clean α-Al₂O₃(11̄02), S atom (in SH; bonded to H, and to Al of the surface; accepting an H bond from O) of reacted H2S (split into SH (on Al) and H (on O)), adsorbed at a surface density of 0.82 × 10¹⁴ per cm² by PBEsol ΔSCF on r2SCAN+rVV10 geometries (remark: its lab check passed, but had no case like this; other products may be lower) -> S 2p3/2 binding energy (referenced to the vacuum level of the adsorbate-free surface, calibrated to one measured line) 167.12 eV
(101)-oriented α-cristobalite SiO₂ with a single-silanol surface concentration of 4.9 × 10¹⁴ cm⁻², S atom (in C8H19MoN2S; bonded to H and Mo; accepting an H bond from O) of the adsorbed product of the step O-Mo(NtBu)2(NMe2)* + H2S → O-Mo(NtBu)2(SH)* + HNMe2 (earlier: Mo(NtBu)2(NMe2)2 binds at O-H and loses NMe2 as HNMe2), adsorbed at a surface density of 0.61 × 10¹⁴ per cm² by PBEsol ΔSCF on r2SCAN+rVV10 geometries (remark: its lab check passed, but had no case like this; the product may have lower forms) -> S 2p3/2 binding energy (referenced to the vacuum level of the adsorbate-free surface, calibrated to one measured line) 168.17 eV
zinc-blende ZnS(110) with a monolayer of H₂S (one per top-layer Zn) that is one-third dissociated to SH and H, S atom (in C2H6S; bonded to H and C, and to Zn of the surface; donating an H bond to S) of reacted EtSH (bonded to the surface, from which H2S came loose), adsorbed at a surface density of 0.82 × 10¹⁴ per cm² by PBEsol ΔSCF on r2SCAN+rVV10 geometries (remark: its lab check passed, but had no case like this; the surface is metastable, as it has a lower form; other products may be lower) -> S 2p3/2 binding energy (referenced to the vacuum level of the adsorbate-free surface, calibrated to one measured line) 168.25 eV, sulfur 2p3/2 core-electron binding energy shift (ΔCEBE) from the same level in the substrate 1.78 eV
bilayer of a-Al₂O₃ on top of a-InGaZnO₄, added S atom (bonded to 3 Al at 2.16 to 2.29 Å; 5.3 Å into the amorphous Al2O3 from the interface) at an O vacancy with added S (charge 0; 5.3 Å into the amorphous Al2O3 from the interface) in a stack by PBEsol ΔSCF on HSE06 geometries (remark: atoms' shifts narrowly missed their lab check; one small model of the interface) -> core-level S 2p3/2 binding energy (on a scale that puts the mean O 1s line of the amorphous Al2O3 at 531 eV, calibrated to one measured line of each element) 161.41 eV
bare θ-TaN(0001), ending in Ta, S atom (bonded to 3 Ta of the surface) of reacted EtSH (split into C2H5 (on Ta), S (on Ta) and H (on Ta)), adsorbed at a surface density of 1.12 × 10¹⁴ per cm² by PBEsol ΔSCF on r2SCAN+rVV10 geometries (remark: its lab check passed, but had no case like this; the surface is metastable, as it has a lower form; other products may be lower) -> BE(S 2p3/2) relative to the Fermi edge with single-line experimental calibration 161.68 eV